DFT-LDA gives Co4NiSi10 (C2/m) (remark: doubtful: it includes the strain energy of another functional's geometry) a formation enthalpy of -0.59 eV atom⁻¹.
PBEsol+D3(BJ) gives Ga3P2As (P3m1) a formation enthalpy of -0.31 eV atom⁻¹.
PBE+U gives Er4EuZn15 (R-3m) a formation enthalpy of -0.21 eV atom⁻¹.
WC gives Zn6S5Se (P3m1) (remark: doubtful: it includes the strain energy of another functional's geometry) a formation enthalpy of -0.80 eV atom⁻¹.
DFT (PBEsol) predicts that Al6Se7 (P21/m) has a formation enthalpy of -0.65 eV atom⁻¹.
PBE+D3(BJ) predicts that LaNbN2Br2 (Pmm2) has a formation enthalpy of -1.38 eV atom⁻¹.
PET-MAD-S 1.6 (machine-learned potential) gives HfTa2Nb2C5 (R-3m) a formation enthalpy of -0.81 eV atom⁻¹.
PET-MAD-S 1.6 (machine-learned potential) predicts that PtMoSe3Te (P3m1) (remark: doubtful: it includes the strain energy of another functional's geometry) has a formation enthalpy of -0.31 eV atom⁻¹.
SevenNet-0 (machine-learned potential) predicts that NiV2 (Fm-3m) has a formation enthalpy of 0.30 eV atom⁻¹.
DFT (PBEsol) gives AgAlS2 (R3m) a formation enthalpy of -0.72 eV atom⁻¹.
DFT (PBE) predicts that rocksalt SiC (remark: doubtful: it includes the strain energy of another functional's geometry) has a formation enthalpy of 0.47 eV atom⁻¹. In the lab, SiC (phase not stated) shows a formation enthalpy of -65 kJ/mol (298 K).
MACE-MPA-0 (machine-learned potential) predicts that NiCoSn2 (P6/mmm) has a formation enthalpy of -0.17 eV atom⁻¹.
DFT (PBEsol) gives Fe4O5 (Cmcm) (remark: not the ground state; doubtful: it includes the strain energy of another functional's geometry) a formation enthalpy of -1.15 eV atom⁻¹.
AM05 gives MoVN2 (P4/mmm) (remark: doubtful: it includes the strain energy of another functional's geometry) a formation enthalpy of -0.79 eV atom⁻¹.
DFT (PBE) predicts that HfFeB (P-62m) (remark: doubtful: it includes the strain energy of another functional's geometry) has a formation enthalpy of -0.59 eV atom⁻¹.
PET-OMat-S (machine-learned potential) predicts that NbNi2Zn (P4/mmm) has a formation enthalpy of -0.22 eV atom⁻¹.
DFT-LDA gives Ge2SbBiS5 (P3m1) (remark: doubtful: it includes the strain energy of another functional's geometry) a formation enthalpy of -0.36 eV atom⁻¹.
DFT (PBEsol) gives ordered IrGe0.25Si0.75 (Pm) a formation enthalpy of -0.63 eV atom⁻¹.
DFT (PBE) gives B2NP (Cm) (remark: doubtful: it includes the strain energy of another functional's geometry) a formation enthalpy of -0.33 eV atom⁻¹.
MACE-MPA-0 (machine-learned potential) gives Ba2SrIrO6 (Fm-3m) (remark: not the ground state) a formation enthalpy of -2.19 eV atom⁻¹.
DFT (PBE) predicts that BaCaHf2O6 (I-42m) has a formation enthalpy of -3.33 eV atom⁻¹.
DFT (PBEsol) gives Ti2NbVO8 (Immm) a formation enthalpy of -2.86 eV atom⁻¹.
PET-OMat-S (machine-learned potential) gives ordered Ge0.75Sn0.25 (Fm-3m) a formation enthalpy of 0.29 eV atom⁻¹.
DFT (PBEsol) predicts that TaSiC2 (P3m1) has a formation enthalpy of 0.03 eV atom⁻¹.
rev-vdW-DF2 gives PtReS4 (P2/m) a formation enthalpy of -0.34 eV atom⁻¹.
DFT-LDA predicts that MnFePtNi (Cmmm) (remark: doubtful: it includes the strain energy of another functional's geometry) has a formation enthalpy of 0.08 eV atom⁻¹.
r2SCAN meta-GGA gives LuRe6Sn6 (P6/mmm) (remark: doubtful: it includes the strain energy of another functional's geometry) a formation enthalpy of 0.24 eV atom⁻¹.
r2SCAN+rVV10 predicts that ordered Hf0.5Ti0.5WSi2 (Pmm2) (remark: doubtful: it includes the strain energy of another functional's geometry) has a formation enthalpy of -0.22 eV atom⁻¹.
r2SCAN meta-GGA gives rhombohedral LaGaO3 (R-3c) (starting from the R-3c structure) (remark: doubtful: it includes the strain energy of another functional's geometry) a formation enthalpy of -3.01 eV atom⁻¹.
LAK predicts that MgLiN (F-43m) has a formation enthalpy of -0.76 eV atom⁻¹.
SCAN gives Ge2SnN4 (Cc) (remark: doubtful: it includes the strain energy of another functional's geometry) a formation enthalpy of 0.06 eV atom⁻¹.
DFT (PBEsol) predicts that HfFe6Ge6 (P6/mmm) (ferromagnetic order) has a formation enthalpy of -0.32 eV atom⁻¹.